DFT results

LDA predicts that the Ti-Ag-Cu compound Ti2AgCu (P4mm) has a density of states at the Fermi level of 0.612 states/eV per atom and a mean Fermi velocity of 3.847 10⁵ m/s.